First-principles data

Compound & System & Method & Remark & Result \\
\hline
CH$_{3}$NC(CH$_{3}$)NCH/Ru(0001) adsorption system & - & rev-vdW-DF2 & this method missed its lab check & formation energy (gas-phase references: CH$_{4}$, NH$_{3}$, H$_{2}$) 3.18 eV \\
GaMe3 adsorbed on bare amorphous InGaZnO4 & adsorbed as the whole molecule, 0.86 per square nanometre & r2SCAN+rVV10 & one small patch, and a learned potential made the glass; at best metastable, as a reacted form is lower in r2SCAN+rVV10 & Q$_{Bader}$(adsorbate), net 0.12 e; vacuum level shift ΔE$_{vac}$ due to adsorption -0.39 eV \\